First-principles data

| formula | case | theory | remark | result |
|---|---|---|---|---|
| single Ru atom adsorbed on the pristine β-Mo2N(001) surface | - | transition-state theory on r2SCAN+rVV10 with rev-vdW-DF2's prefactor | this method missed its lab check on barriers; the slab's magnetism may be an artefact | rate per path of hopping in the easiest direction (25 °C) 0.0076 s⁻¹; rate per path of hopping in the easiest direction (100 °C) 5.8 s⁻¹; rate per path of hopping in the easiest direction (250 °C) 11000 s⁻¹; rate per path of hopping in the easiest direction (400 °C) 740000 s⁻¹ |
| glassy InGaZnO4 | In atom (with a share of the trapped electrons; neighbours O at 2.06, 2.22, 2.28 and 2.31 Å; nearest metal Ga at 2.62 Å; 1.58 Å from the defect) at an O vacancy (charge 0; the missing O was bonded to 2 In and 2 Ga; nearest metals In at 1.6 Å, Ga at 2.0 Å, Ga at 2.4 Å, In at 2.6 Å and Zn at 2.9 Å) | r2SCAN | such values missed their lab check, which had only other elements; a learned potential made the glass | quadrupole coupling C_Q of ¹¹⁵In -341 MHz; field-gradient asymmetry η 0.25 |